bare W(110), surface W atom (bonded to 10 W, and to O of the adsorbate; 0.1 Å above the adsorbate-free surface's top heavy atom; one of 3 alike) beside intact adsorbed EtCOOH, coverage 0.88 per nm² by r2SCAN on r2SCAN+rVV10 geometries -> initial-state Bader charge of W (no core hole) 0.25 e, Q_Bader of W (final state, incl. core-hole charge) -0.31 e, initial-state W 4f7/2 CLS range over like atoms (max − min) 0.06 eV